{"formula": "cobalt aluminide", "case": "(110) slab, about 8 Å thick, with Ga for the outermost Al", "xc": "PBE", "WF [eV]": 4.64}
{"formula": "Al2GaPAs2", "sg": "Imm2", "case": "(100)-oriented surface, 9.9 Å film", "xc": "PBEsol", "electron affinity (EA) [eV]": 4.58}
{"formula": "PbSiGe2", "sg": "Pmn21", "xc": "MACE-MPA-0 (machine-learned potential)", "V/N [Å³ per atom]": 26.2}
{"formula": "CoMoSi4", "sg": "Cmmm", "xc": "LDA", "magnetic moment [μ_B/atom]": 0.00}
{"formula": "Sb2Se2Te", "sg": "R3m", "case": "two-dimensional structure, 3 layers", "xc": "vdW-DF-cx", "computed band-gap energy [eV]": 0.00}
{"formula": "WGeSi", "sg": "I4mm", "case": "(100)-oriented surface, 8.2 Å film", "xc": "PBE", "WF [eV]": 4.83}
{"formula": "Ruddlesden–Popper Ba3Zr2O7", "case": "neutral oxygen vacancy (V(O)) (site 3 of 3), 24-atom cell", "xc": "r2SCAN", "avg. 1NN radial relaxation around the defect (+ outward, − inward) [Å]": 0.098, "greatest distance moved by any host atom [Å]": 0.098}
{"formula": "ordered In0.4Ga0.4Al0.2P", "sg": "R3m", "xc": "LDA", "computed direct band gap [eV]": 0.574}